HfTaB$_2$ (P4/mmm, No. 123) by PBEsol -> enthalpy of formation -0.57 eV/atom
TiRuO3 (R3c) by PBE -> enthalpy of formation -2.00 eV/atom
In$_3$PSb$_2$ (P3m1, No. 156) by PET-OMat-S (machine-learned potential) -> enthalpy of formation -0.11 eV/atom
CaZn2O3 (P3m1) by LDA (remark: doubtful: it includes the strain energy of another functional's geometry) -> enthalpy of formation -2.18 eV/atom
TiWCoAl3 (Amm2) by PBE (remark: doubtful: it includes the strain energy of another functional's geometry) -> enthalpy of formation -0.22 eV/atom
In$_2$Ag$_3$Bi$_2$ (C2/m, No. 12) by PBEsol (remark: doubtful: it includes the strain energy of another functional's geometry) -> enthalpy of formation 0.10 eV/atom
SrNbO$_3$ (Cmcm, No. 63) by PBEsol -> enthalpy of formation -2.85 eV/atom
Na$_2$ClI (R$\bar{3}$m, No. 166) by PBEsol -> enthalpy of formation -1.62 eV/atom
NiCu3Al4 (Pmmm) by PET-OMat-S (machine-learned potential) -> enthalpy of formation -0.31 eV/atom
WMoAl$_{10}$ (P312, No. 149) by PBE (remark: doubtful: it includes the strain energy of another functional's geometry) -> enthalpy of formation -0.19 eV/atom
La$_2$Mn$_3$AuSi$_4$ (P$\bar{4}$m2, No. 115) by PBEsol (remark: doubtful: it includes the strain energy of another functional's geometry) -> enthalpy of formation -0.55 eV/atom
Sc3In2N5 (C2/m) by r2SCAN (remark: doubtful: it includes the strain energy of another functional's geometry) -> enthalpy of formation -1.28 eV/atom
TaMoC$_2$ (C2/m, No. 12) by LAK (remark: doubtful: it includes the strain energy of another functional's geometry) -> enthalpy of formation -0.26 eV/atom
sodium niobate (Amm2, No. 38) by PBE -> enthalpy of formation -2.53 eV/atom [measured: NaNbO3 (Pbcm): formation enthalpy = -1315.9 kJ/mol, or -2.7277 eV/atom (298 K)]
AgCuI2 (P3m1) by SevenNet-l3i5+D3(BJ) (machine-learned potential) -> enthalpy of formation -0.31 eV/atom
VHfCN (P4/mmm, No. 123) by RPBE (remark: doubtful) -> enthalpy of formation -0.92 eV/atom
PbAu$_2$Se$_4$ (I4$_1$/a, No. 88) by PBEsol (remark: doubtful: it includes the strain energy of another functional's geometry) -> enthalpy of formation -0.18 eV/atom
BeZn$_4$Te$_5$ (I$\bar{4}$m2, No. 119) by vdW-DF-cx (remark: doubtful: it includes the strain energy of another functional's geometry) -> enthalpy of formation -0.36 eV/atom
Hf$_2$V$_2$GeSi (P4mm, No. 99) by PBE (remark: doubtful: it includes the strain energy of another functional's geometry) -> enthalpy of formation -0.66 eV/atom
TaNbP$_2$ (P$\bar{3}$m1, No. 164) by SevenNet-0 (machine-learned potential) -> enthalpy of formation -0.91 eV/atom
Hf3SnO8 (Pmmm) by PBEsol -> enthalpy of formation -3.09 eV/atom
CuBiS$_2$ (Amm2, No. 38) by vdW-DF-C09 -> enthalpy of formation -0.25 eV/atom [measured: CuBiS2 (Pnma): formation enthalpy = -138.2 kJ/mol (298 K, EMF)]
Cu$_2$VN$_2$Br (P$\bar{6}$m2, No. 187) by LDA -> enthalpy of formation -0.27 eV/atom
PbZnSe$_2$ (P$\bar{6}$m2, No. 187) by LDA -> enthalpy of formation -0.35 eV/atom
TiSn2O6 (C2) by MACE-MPA-0 (machine-learned potential) -> enthalpy of formation -2.17 eV/atom
In$_3$BP$_4$ (R3m, No. 160) by PET-OMAD-S (machine-learned potential) -> enthalpy of formation 0.05 eV/atom
Pd$_2$IrNiGe$_2$ (P$\bar{6}$m2, No. 187) by LDA (remark: doubtful: it includes the strain energy of another functional's geometry) -> enthalpy of formation -0.27 eV/atom
VSSe (P3m1, No. 156) by LDA (remark: doubtful: it includes the strain energy of another functional's geometry) -> enthalpy of formation -0.95 eV/atom
WBiI (P-6m2) by LDA -> enthalpy of formation 0.49 eV/atom
Ba3ZnP2S (P4/mmm) by PBE -> enthalpy of formation -1.25 eV/atom
InB2N2P (Cm) by LDA -> enthalpy of formation -0.30 eV/atom
GeSSe (P2/m, No. 10) by optB88-vdW -> enthalpy of formation -0.21 eV/atom